Relaxed structures from a DFT study of a vacancy of S next to a vacancy of Zn in ZnS (F-43m)

They can include metastable forms, forms that only their symmetry keeps from distorting, and reference structures, such as a clean host or a free molecule. Many lattices were held, and may come from another functional. Learned potentials proposed many of the starting structures, and made any amorphous part.

A supercell with the defect (107 S and 107 Zn atoms), relaxed in r2SCAN:
214
Lattice="0 16.1704 0 -16.1704 0 0 0 0 16.1704" pbc="T T T"
Zn -10.782 -0.001 0.001
Zn 0 -0.002 0.001
Zn -13.476 2.694 0.001
Zn -8.084 2.698 0.011
Zn -2.689 2.696 0.004
Zn -16.164 5.39 0.014
Zn -10.778 5.392 0.01
Zn -5.371 5.388 0.027
Zn -13.488 8.095 0.012
Zn -8.088 8.105 0.026
Zn -2.696 8.098 0.017
Zn -10.78 10.787 0.004
Zn -5.378 10.78 0.017
Zn -0.005 10.782 0.005
Zn -13.477 13.475 0.001
Zn -8.085 13.482 0.014
Zn -2.693 13.47 0.005
Zn -5.381 16.158 0.013
S -14.822 1.349 1.346
S -9.433 1.348 1.347
S -4.038 1.348 1.345
S -12.128 4.043 1.347
S -6.738 4.043 1.35
S -1.348 4.046 1.35
S -9.432 6.738 1.35
S -12.128 9.438 1.345
S -14.823 12.13 1.347
S -9.43 12.127 1.35
S -12.127 14.824 1.347
S -1.346 14.823 1.347
S -14.831 6.747 1.355
S -4.037 6.743 1.356
S -6.733 9.439 1.356
S -1.349 9.441 1.355
S -4.035 12.127 1.356
S -6.729 14.815 1.355
Zn -13.477 -0.001 2.695
Zn -10.78 2.696 2.696
Zn -5.376 2.703 2.695
Zn -0.002 2.695 2.697
Zn -13.489 5.391 2.689
Zn -8.068 5.408 2.707
Zn -2.685 5.4 2.716
Zn -10.773 8.1 2.694
Zn -5.38 8.096 2.723
Zn -0.024 8.086 2.718
Zn -13.48 10.783 2.7
Zn -8.076 10.79 2.716
Zn -2.711 10.765 2.725
Zn -10.781 13.473 2.697
Zn -5.39 13.452 2.718
Zn -0.006 13.469 2.701
Zn -8.085 16.157 2.689
Zn -2.693 16.166 2.699
S -12.126 1.349 4.041
S -6.724 1.333 4.029
S -1.348 1.348 4.043
S -14.825 4.046 4.043
S -9.429 4.046 4.043
S -4.044 4.045 4.039
S -6.735 6.74 4.044
S -12.142 6.752 4.028
S -14.831 9.441 4.043
S -9.431 9.431 4.039
S -12.127 12.127 4.043
S -1.349 12.126 4.044
S -14.823 14.823 4.04
S -9.43 14.82 4.043
S -4.035 14.815 4.043
S -1.366 6.753 4.061
S -4.046 9.43 4.065
S -6.722 12.109 4.061
Zn -13.479 2.696 5.383
Zn -8.071 2.668 5.354
Zn -2.689 2.716 5.383
Zn -10.808 5.404 5.354
Zn -0.021 5.4 5.379
Zn -5.295 5.487 5.405
Zn -13.493 8.098 5.39
Zn -7.989 8.18 5.404
Zn -10.759 10.787 5.384
Zn -0.03 10.765 5.405
Zn -2.711 13.445 5.405
Zn -13.48 13.471 5.388
Zn -8.076 13.454 5.38
Zn -10.779 16.167 5.384
Zn -5.378 16.153 5.391
Zn -0.005 16.166 5.388
Zn -2.782 8.034 5.477
Zn -5.442 10.693 5.478
S -14.82 1.348 6.732
S -4.037 1.349 6.732
S -9.427 1.352 6.735
S -12.123 4.048 6.735
S -6.696 4.029 6.702
S -1.344 4.044 6.739
S -14.832 6.743 6.732
S -9.446 6.779 6.702
S -12.126 9.439 6.732
S -1.37 9.43 6.74
S -14.831 12.127 6.729
S -9.431 12.131 6.739
S -4.045 12.105 6.74
S -12.128 14.825 6.732
S -6.733 14.814 6.732
S -1.348 14.815 6.729
S -4.13 6.793 6.825
S -6.682 9.345 6.825
Zn -8.386 5.088 7.729
Zn -2.709 5.486 7.99
Zn -7.989 10.764 7.991
Zn -10.811 2.664 8.078
Zn -5.395 2.662 8.092
Zn 0 2.702 8.07
Zn -13.502 5.388 8.066
Zn -10.814 8.08 8.091
Zn -0.028 8.096 8.075
Zn -2.783 10.692 8.137
Zn -13.493 10.78 8.072
Zn -5.38 13.447 8.075
Zn -10.773 13.476 8.07
Zn -0.023 13.452 8.085
Zn -8.087 16.144 8.066
Zn -13.487 16.158 8.075
Zn -2.695 16.153 8.072
S -12.136 1.34 9.438
S -6.733 1.323 9.429
S -1.333 1.333 9.419
S -14.825 4.043 9.432
S -9.432 4.043 9.445
S -4.006 4.029 9.392
S -12.153 6.742 9.428
S -1.35 6.74 9.43
S -4.13 9.345 9.377
S -14.832 9.439 9.428
S -9.447 9.468 9.392
S -12.143 12.142 9.418
S -6.736 12.125 9.43
S -1.366 12.109 9.416
S -14.831 14.815 9.423
S -9.433 14.821 9.432
S -4.037 14.814 9.427
Zn -2.71 8.179 10.684
Zn -5.296 10.765 10.684
Zn -13.486 2.698 10.779
Zn -8.066 2.655 10.762
Zn -2.659 2.667 10.767
Zn -10.82 5.408 10.761
Zn -0.012 5.407 10.762
Zn -13.502 8.104 10.782
Zn -10.809 10.817 10.767
Zn -0.022 10.79 10.77
Zn -13.489 13.482 10.78
Zn -8.068 13.463 10.762
Zn -2.686 13.454 10.77
Zn -5.371 16.144 10.782
Zn -16.164 16.157 10.78
Zn -10.778 16.16 10.779
Zn -5.034 5.088 11.082
Zn -8.388 8.441 11.082
S -14.823 1.348 12.127
S -9.428 1.353 12.123
S -4.04 1.352 12.122
S -12.123 4.047 12.123
S -6.75 4.042 12.128
S -1.348 4.046 12.124
S -14.826 6.738 12.127
S -9.433 6.725 12.128
S -4.007 6.778 12.142
S -12.123 9.435 12.122
S -1.344 9.431 12.125
S -6.698 9.468 12.142
S -14.826 12.127 12.124
S -9.43 12.127 12.124
S -4.045 12.131 12.125
S -12.128 14.823 12.127
S -6.738 14.82 12.127
S -1.348 14.82 12.124
Zn -13.476 -0.001 13.476
Zn -10.78 2.696 13.475
Zn -5.383 2.664 13.507
Zn -0.002 2.695 13.474
Zn -13.486 5.391 13.473
Zn -8.067 5.409 13.516
Zn -2.659 5.403 13.503
Zn -10.812 8.092 13.506
Zn -5.396 8.08 13.509
Zn 0 8.1 13.468
Zn -13.48 10.787 13.474
Zn -8.072 10.817 13.503
Zn -2.689 10.786 13.454
Zn -10.78 13.474 13.474
Zn -5.375 13.476 13.467
Zn -0.003 13.473 13.475
Zn -8.084 16.16 13.473
Zn -2.689 16.166 13.474
S -6.743 1.339 14.831
S -1.347 1.349 14.821
S -12.124 1.351 14.819
S -14.823 4.043 14.822
S -9.428 4.047 14.818
S -4.04 4.048 14.818
S -12.136 6.732 14.831
S -6.733 6.742 14.848
S -1.333 6.751 14.838
S -14.821 9.438 14.823
S -9.428 9.435 14.818
S -4.037 9.438 14.821
S -12.126 12.129 14.821
S -6.724 12.142 14.838
S -1.349 12.127 14.822
S -14.822 14.824 14.821
S -9.433 14.823 14.822
S -4.038 14.825 14.823
